MgZrZn (No. 129) by DFT (LDA) (remark: doubtful: it includes the strain energy of another functional's geometry) -> formation energy from the elements -0.12 eV atom⁻¹
Al₄Ga₂SbAs₅ (No. 146) by DFT-PBEsol -> m_h* (harmonic average over directions) 0.184 m0, G_Hill 37.02 GPa, modulus of elasticity (Hill average) 93.79 GPa, elastic stiffness coefficient c11 120.9 GPa, elastic stiffness coefficient c12 45.16 GPa, elastic stiffness coefficient c13 32.05 GPa